Simulation summary

orthorhombic SnHfS3Se in Imm2 by DFT (PBEsol) (remark: without LO-TO splitting) -> highest zone-center phonon frequency 319 cm-1
rhombohedral RhLaSr2 in R3m by DFT (PBEsol) (remark: without LO-TO splitting) -> highest zone-center phonon frequency 144 cm-1
orthorhombic Fe11Si in Cmmm by r2SCAN meta-GGA (remark: doubtful; without LO-TO splitting) -> highest zone-center phonon frequency 351 cm-1
trigonal Sn2Ir2Mg in P-3m1 by PET-OMat-S (machine-learned potential) (remark: without LO-TO splitting) -> highest zone-center phonon frequency 285 cm-1
tetragonal RhLaSb2 in P4/nmm by DFT (PBEsol) (remark: without LO-TO splitting) -> highest zone-center phonon frequency 190 cm-1
monoclinic Ga4BNP4 in Cm by DFT (PBEsol) (remark: without LO-TO splitting) -> highest zone-center phonon frequency 852 cm-1
tetragonal InAu2Zr3 in P4/mmm by PET-OMAD-S (machine-learned potential) (remark: without LO-TO splitting) -> highest zone-center phonon frequency 185 cm-1
FePt4Pd4 in I4/mmm by EAM (force field) (remark: without LO-TO splitting) -> highest zone-center phonon frequency 200 cm-1
trigonal In2ScN3 in P-3m1 by DFT (PBEsol) (remark: without LO-TO splitting) -> highest zone-center phonon frequency 585 cm-1
cubic WLuBa2O6 in Fm-3m by PET-OMat-S (machine-learned potential) (remark: without LO-TO splitting) -> highest zone-center phonon frequency 755 cm-1
monoclinic Ni3Ir8 in C2/m by MACE-MPA-0 (machine-learned potential) (remark: without LO-TO splitting) -> highest zone-center phonon frequency 186 cm-1
monoclinic Ni5Ge in C2/m by PET-OMat-S (machine-learned potential) (remark: without LO-TO splitting) -> highest zone-center phonon frequency 286 cm-1
hexagonal ZnZr6Sb2 in P-62m by MACE-MPA-0 (machine-learned potential) (remark: without LO-TO splitting) -> highest zone-center phonon frequency 187 cm-1
tetragonal Al2Co3Si in P4/mmm by MACE-MPA-0 (machine-learned potential) (remark: without LO-TO splitting) -> highest zone-center phonon frequency 370 cm-1
CrFe3Ir4 in I4/mmm by DFT (PBEsol) (remark: doubtful; without LO-TO splitting) -> highest zone-center phonon frequency 298 cm-1
VGaO3 in P63/mmc by SevenNet-0 (machine-learned potential) (remark: without LO-TO splitting) -> highest zone-center phonon frequency 552 cm-1